First-principles data

Al₄Si₃O₁₂ in P1̄, #2 was studied in r2SCAN meta-GGA, where its ρ equals 3.66 g/cm3, its energy above the convex hull of competing phases equals 48 meV atom⁻¹ and its atomization energy per atom equals 6.42 eV per atom.
Within r²SCAN+rVV10, BeGa2Se4 in I-42m is found to have a ρ of 4.96 g/cm3, an energy above the convex hull of competing phases of -12 meV atom⁻¹ and an atomization energy per atom of 3.73 eV per atom.
Within r2SCAN meta-GGA, Pb₂O₃ in P2₁/c, #14 is found to have a ρ of 9.82 g/cm3, an energy above the convex hull of competing phases of 9 meV atom⁻¹ and an atomization energy per atom of 3.93 eV per atom. In experiments on Pb2O3 (P21/c), the density is 10.05 g/cm³ (monoclinic).
Within r2SCAN meta-GGA, NbMoC in P4/nmm is found to have a ρ of 8.55 g/cm3, an energy above the convex hull of competing phases of 20 meV atom⁻¹, an atomization energy per atom of 6.99 eV per atom and a Fermi-level density of states of 0.53 per eV per atom.